DFT results

molybdenum iron boride (MoFe₂B₄) (Immm, No. 71)
functional: r²SCAN
average DOS within approximately ±0.2 eV of the Fermi level: 0.398 states/eV per atom
spin polarization near the Fermi level: -45.21 %
maximum local spin moment: 1.162 μ_B

Mn-Zn compound MnZn₃ (P6₃/mmc, No. 194), (0001) surface, 6.5 Å thick
functional: PBE
mean NN distance: 2.716 Å
slab thickness d between the centres of the outermost atoms: 4.587 Å
minimum interatomic distance: 2.703 Å

Al2Cu (P-3m1), (10-10) surface, 14.7 Å film
functional: PBEsol
surface energy σ: 1.24 J m⁻²

yttrium scandium gallium nitride (Y₂ScGaN₄) (R3m, No. 160), (112̄0) surface, 8.2 Å thick
functional: PET-MAD-S 1.6 (machine-learned potential)
surface energy σ: 2.10 J m⁻²

willemite-II Si3N4 (I-43d), O substituting for N, 6.25% O
functional: PBEsol
calculated largest energy gap near the Fermi level: 3.631 eV
calculated energy separation between the highest filled and lowest empty states: 0.000 eV
experiment: undoped Si3N4 (amorphous): band gap = 5.0 eV (approximate value)

yttrium scandium indium nitride (Y₂Sc₃InN₆) (Pm, No. 6), neutral N-site vacancy (site 6 of 6), 36-atom supercell
functional: r²SCAN
calculated largest energy gap near the Fermi level: 0.981 eV
calculated energy separation between the highest filled and lowest empty states: 0.068 eV

iron nickel boride (FeNiB) (Ima2, No. 46)
functional: vdW-DF-cx
average DOS within approximately ±0.2 eV of the Fermi level: 0.789 states/eV per atom
spin polarization near the Fermi level: -35.10 %
maximum local spin moment: 1.870 μ_B

SnSiC2 (P3m1), neutral Sn vacancy (site 1 of 3), 36-atom cell, from the pure elements
functional: r²SCAN
remark: doubtful: it includes the strain energy of another functional's geometry
E_form: 5.72 eV

β-Ga₂O₃(110) surface, 12.0 Å thick
functional: PBE
remark: doubtful: the cells may differ in a second way, such as a distortion that only some of them made, so their differences needn't come from the stated change
mean NN distance: 1.858 Å
minimum interatomic distance: 1.815 Å

Cu2Sb-type AlGeMn(100) surface (P4/nmm, No. 129), 7.7 Å thick
functional: LDA
remark: doubtful: it includes the strain energy of another functional's geometry
surface energy σ: 1.74 J m⁻²

hafnium titanium oxide (HfTiO₄) (C2, No. 5), (100) surface, 9.7 Å thick
functional: PBEsol
VBM depth below vacuum: 7.66 eV

palladium platinum silicide (PdPtSi₂) (Pmc2₁, No. 26)
functional: LDA (VWN)
average DOS within approximately ±0.4 eV of the Fermi level: 0.258 states/eV per atom

lithium palladium oxide (Li₂PdO₂) (Immm, No. 71), (010) surface, 7.6 Å thick
functional: r²SCAN
VBM depth below vacuum: 4.17 eV

MnP-type PtSi, Al-for-Si substitution, Al doping level: 25%
functional: LAK
average DOS within approximately ±0.4 eV of the Fermi level: 0.194 states/eV per atom

magnesium zinc selenide (MgZnSe₂) (P3m1, No. 156), neutral Zn-site vacancy, 36-site supercell, all Δμ = 0 relative to the elemental phases
functional: LDA
remark: doubtful: it includes the strain energy of another functional's geometry
E_form: 3.73 eV

magnesium zinc sulfide (MgZn₄S₅) (R3m, No. 160)
functional: r²SCAN
lattice constant a: 3.846 Å
lattice constant c: 47.24 Å
ρ: 3.673 g/cc
mean NN distance: 2.342 Å
minimum interatomic distance: 2.333 Å